{"compound": "bare Cu(100) surface", "system": "ordered monolayer of the alkyne C10H18 (R-C≡CH → RCC* + ½ H2, R = octyl), 3.94 × 10¹⁴ molecules/cm², 1 per cell", "method": "optB88-vdW on rev-vdW-DF2 geometries", "remark": "not checked against measurements; noisy by about 0.05 eV", "work function of the uncoated surface [eV]": 4.88}
{"compound": "bare Mo(110) surface", "system": "ordered monolayer of the carboxylic acid C19H38O2 (R-COOH → RCOO* + ½ H2, R = octadecyl), 4.77 × 10¹⁴ molecules/cm², 1 per cell", "method": "rev-vdW-DF2", "remark": "not checked against measurements", "work function of the uncoated surface [eV]": 4.82}
{"compound": "bare Au(111) surface", "system": "ordered monolayer of the thiol C2H6S (R-SH → RS* + ½ H2, R = ethyl), 4.58 × 10¹⁴ molecules/cm², 1 per cell", "method": "r2SCAN+rVV10 on rev-vdW-DF2 geometries", "remark": "not checked against measurements; without the herringbone reconstruction", "work function of the uncoated surface [eV]": 5.25}
{"compound": "bare Ru(0001) surface", "system": "ordered monolayer of the alcohol C18H38O (R-OH → RO* + ½ H2, R = octadecyl), 5.29 × 10¹⁴ molecules/cm², 1 per cell", "method": "optB88-vdW on rev-vdW-DF2 geometries", "remark": "not checked against measurements; noisy by about 0.05 eV", "work function of the uncoated surface [eV]": 5.31}
{"compound": "bare Co(0001) surface", "system": "ordered monolayer of the alkyne C10H18 (R-C≡CH → RCC* + ½ H2, R = octyl), 3.81 × 10¹⁴ molecules/cm², 1 per cell", "method": "optB88-vdW on rev-vdW-DF2 geometries", "remark": "not checked against measurements; noisy by about 0.05 eV", "work function of the uncoated surface [eV]": 5.23}
{"compound": "bare W(110) surface", "system": "ordered monolayer of the sulfonic acid C8H18O3S (R-SO3H → RSO3* + ½ H2, R = octyl), 4.04 × 10¹⁴ molecules/cm², 2 per cell", "method": "optB88-vdW on rev-vdW-DF2 geometries", "remark": "not checked against measurements; noisy by about 0.05 eV", "work function of the uncoated surface [eV]": 5.07}
{"compound": "bare Ag(111) surface", "system": "ordered monolayer of the carboxylic acid C9H18O2 (R-COOH → RCOO* + ½ H2, R = octyl), 3.97 × 10¹⁴ molecules/cm², 2 per cell", "method": "optB88-vdW on rev-vdW-DF2 geometries", "remark": "not checked against measurements; noisy by about 0.05 eV", "work function of the uncoated surface [eV]": 4.81}
{"compound": "bare Ta(110) surface", "system": "ordered monolayer of the carboxylic acid C5H10O2 (R-COOH → RCOO* + ½ H2, R = butyl), 5.21 × 10¹⁴ molecules/cm², 2 per cell", "method": "rev-vdW-DF2", "remark": "not checked against measurements", "work function of the uncoated surface [eV]": 5.02}